process RuO(g) + e⁻ → Ru⁺(g) + O(g) + 2e⁻ | B2GP-PLYP-D3(BJ)//ωB97X-D3(BJ) (remark: not checked against measurements; includes a large, rough spin-orbit shift; an atom's spin-orbit lowering may be too small) | thermochemical threshold E$_{th}$(0 K): 12.10 eV